compound; symmetry; system; method; remark; specific surface energy [J/m2]; experiment
hexagonal Si3As3N; P63/m; (0001) slab, t_film = 5.7 Å; DFT-r2SCAN; -; 0.40; -
FeB-type TiSi; Pnma; (010) slab, t_film = 5.4 Å; DFT-PBEsol; -; 2.17; -
MnP-type ZrTe; Pnma; (001) slab, t_film = 7.0 Å; PET-OMAD-S (machine-learned potential); -; 0.79; -
trigonal CuYOTe; P3m1; (11-20) slab, t_film = 6.0 Å; MACE-MPA-0 (machine-learned potential); -; 0.30; -
tetragonal HfO2; -; (100) slab, t_film = 12.6 Å; DFT-PBE; -; 1.27; -
orthorhombic NbTiO4; Cmmm; (010) slab, t_film = 10.2 Å; SevenNet-l3i5 (machine-learned potential); -; 0.57; -
Ga2AsSb; R3m; (11-20) surface, 10.4 Å film; DFT-PBEsol; -; 0.55; -
RuO2; P42/mnm; (001) surface, 4.6 Å film; DFT-PBE; -; 1.97; -
orthorhombic CuAgS; Cmcm; (010) slab, t_film = 10.3 Å; PBE+D3(BJ); doubtful: it includes the strain energy of another functional's geometry; 0.75; -
wurtzite ZnS; -; (11-20) slab, t_film = 3.8 Å; PET-OMat-S+D3(BJ) (machine-learned potential); -; 0.55; -
rock-salt NbC; Fm-3m; (001) surface, 9.0 Å film; DFT-PBE; -; 1.42; NbC (Fm-3m): mean surface energy 2.35 J/m²
NaBiS2; R-3m; (11-20) surface, 8.1 Å film; DFT-r2SCAN; -; 0.41; -